With B2GP-PLYP-D3(BJ)//ωB97X-D3(BJ), we obtain for gaseous GeF4(OH2) (name: aquatetrafluorogermanium) (remark: not checked against measurements) a vertical ionisation energy (VIE) of 14.20 eV, an EA_vert of 0.07 eV, an electron affinity (adiabatic, anion in loosely held pieces) of 1.58 eV and a vertical detachment energy of the anion (weakly bound fragments) of 4.20 eV.

Calculations on gaseous FeCpH (name: (cyclopentadienyl)hydridoiron) with ωB97M-V//ωB97X-D3(BJ) (remark: not checked against measurements) yield a vertical ionisation energy (VIE) of 8.34 eV, an adiabatic ionization energy (AIE) including structural rearrangement of the cation of 7.64 eV, an EA_vert of 0.75 eV, an adiabatic electron affinity of 0.82 eV and a vertical detachment energy of the anion of 0.81 eV.

Calculations on gaseous W(OMe)2 (name: dimethoxotungsten) with ωB97M-V//ωB97X-D3(BJ) (remark: not checked against measurements; a ground state's spin is unsure) yield a vertical ionisation energy (VIE) of 6.81 eV and an adiabatic IP of 6.76 eV.

Calculations on gaseous NbBr5 (name: niobium pentabromide) with r²SCAN-D4//ωB97X-D3(BJ) (remark: not checked against measurements) yield a vertical ionisation energy (VIE) of 9.48 eV, an adiabatic ionization energy (AIE) including structural rearrangement of the cation of 9.07 eV, an EA_vert of 2.78 eV, an adiabatic electron affinity of 3.11 eV and a vertical detachment energy of the anion of 3.12 eV.